Simulation summary

Ta3CrAl2C (#227) by r²SCAN → quadrupole coupling size (Cr) 5.26 MHz, highest NQR line (Cr) 2.63 MHz, field gradient Vzz (Al) 1.02 ×10²¹ V/m², field gradient's asymmetry (Al) 0.00, quadrupole coupling size (Al) 3.60 MHz, highest NQR line (Al) 1.08 MHz
Ba2Pd2Cu (Immm) by r²SCAN → quadrupole coupling size (Pd) 205 MHz, highest NQR line (Pd) 57.0 MHz, field gradient Vzz (Cu) -6.44 ×10²¹ V/m², field gradient's asymmetry (Cu) 0.69, quadrupole coupling size (Cu) 34.3 MHz, highest NQR line (Cu) 18.4 MHz
K2CuCr2O8·2H2O (#2) by r2SCAN+U → quadrupole coupling size (Cu) 101 MHz, highest NQR line (Cu) 50.5 MHz, field gradient Vzz (Cr) -1.35 ×10²¹ V/m², field gradient's asymmetry (Cr) 0.39, quadrupole coupling size (Cr) 4.89 MHz, highest NQR line (Cr) 2.50 MHz
SrCaPdPt (#38) by r²SCAN → quadrupole coupling size (Ca) 1.48 MHz, highest NQR line (Ca) 0.313 MHz, field gradient Vzz (Pd) 7.39 ×10²¹ V/m², field gradient's asymmetry (Pd) 0.18, quadrupole coupling size (Pd) 118 MHz, highest NQR line (Pd) 35.2 MHz
Ta2Rh5Ga (#55) by r²SCAN → quadrupole coupling size (Ga) 17.8 MHz, highest NQR line (Ga) 8.95 MHz
Hf3TiSb2 (Immm) by r²SCAN → quadrupole coupling size (Sb) 22.3 MHz, highest NQR line (Sb) 6.68 MHz
Ba5In3Ga2Sn (P-6m2) by r²SCAN → quadrupole coupling size (Ga) 7.81 MHz, highest NQR line (Ga) 3.91 MHz, field gradient Vzz (Sn) -1.83 ×10²¹ V/m², field gradient's asymmetry (Sn) 0.00
C12H6F2N2O4Zn (#43) by r2SCAN+rVV10 → quadrupole coupling size (N) 3.45 MHz, highest NQR line (N) 2.73 MHz, field gradient Vzz (F) 27.8 ×10²¹ V/m², field gradient's asymmetry (F) 0.18
Ti2Ni2IrCuAl2 (#115) by r²SCAN → quadrupole coupling size (Cu) 0.835 MHz, highest NQR line (Cu) 0.418 MHz, field gradient Vzz (Al) 0.70 ×10²¹ V/m², field gradient's asymmetry (Al) 0.93, quadrupole coupling size (Al) 2.47 MHz, highest NQR line (Al) 0.660 MHz
ScMnB4 (P6/mmm) by r²SCAN → quadrupole coupling size (Mn) 11.8 MHz, highest NQR line (Mn) 3.55 MHz, field gradient Vzz (B) 0.75 ×10²¹ V/m², field gradient's asymmetry (B) 0.00, quadrupole coupling size (B) 0.733 MHz, highest NQR line (B) 0.366 MHz
Ba2RuAgN (#123) by r2SCAN+rVV10 → quadrupole coupling size (Ru) 254 MHz, highest NQR line (Ru) 76.3 MHz, field gradient Vzz (N) -5.86 ×10²¹ V/m², field gradient's asymmetry (N) 0.00, quadrupole coupling size (N) 2.90 MHz, highest NQR line (N) 2.17 MHz
La2Fe3Co (#166) by r²SCAN → quadrupole coupling size (Co) 10.2 MHz, highest NQR line (Co) 2.18 MHz, field gradient Vzz (Fe) -5.45 ×10²¹ V/m², field gradient's asymmetry (Fe) 0.20
Sc3Ni2RuGa3 (#189) by r²SCAN → quadrupole coupling size (Ni) 28.2 MHz, highest NQR line (Ni) 14.1 MHz, field gradient Vzz (Ru) 7.23 ×10²¹ V/m², field gradient's asymmetry (Ru) 0.00, quadrupole coupling size (Ru) 80.5 MHz, highest NQR line (Ru) 24.1 MHz
NiCuSn2 (P-3m1) by r²SCAN → quadrupole coupling size (Cu) 29.2 MHz, highest NQR line (Cu) 14.6 MHz, field gradient Vzz (Sn) 8.14 ×10²¹ V/m², field gradient's asymmetry (Sn) 0.00
VPd8Cu2 (#12) by r²SCAN → quadrupole coupling size (Cu) 2.92 MHz, highest NQR line (Cu) 1.60 MHz
MgNiGe2 (#129) by r²SCAN → quadrupole coupling size (Ni) 15.1 MHz, highest NQR line (Ni) 7.54 MHz
RbLaHgTe3 (#63) by r2SCAN+rVV10 → quadrupole coupling size (La) 23.9 MHz, highest NQR line (La) 5.10 MHz
Sr3Ni4Cu4 (#217) by r²SCAN → quadrupole coupling size (Ni) 6.02 MHz, highest NQR line (Ni) 3.01 MHz, field gradient Vzz (Cu) -5.33 ×10²¹ V/m², field gradient's asymmetry (Cu) 0.00, quadrupole coupling size (Cu) 28.3 MHz, highest NQR line (Cu) 14.2 MHz
MgTi2O5 (C2/c) by r²SCAN → quadrupole coupling size (Ti) 10.7 MHz, highest NQR line (Ti) 2.26 MHz
BaCaAu4 (#191) by r²SCAN → quadrupole coupling size (Ca) 1.22 MHz, highest NQR line (Ca) 0.262 MHz
VFe3Ga (#63) by r²SCAN → quadrupole coupling size (Ga) 0.852 MHz, highest NQR line (Ga) 0.434 MHz
MgAg12In6 (#148) by r²SCAN → quadrupole coupling size (In) 156 MHz, highest NQR line (In) 25.7 MHz
CuMg14AlO16 (Pmmm) by r²SCAN → quadrupole coupling size (Al) 15.5 MHz, highest NQR line (Al) 4.41 MHz
LaScAg2 (#123) by r²SCAN → quadrupole coupling size (Sc) 9.50 MHz, highest NQR line (Sc) 2.04 MHz, field gradient Vzz (Ag) -4.86 ×10²¹ V/m², field gradient's asymmetry (Ag) 0.00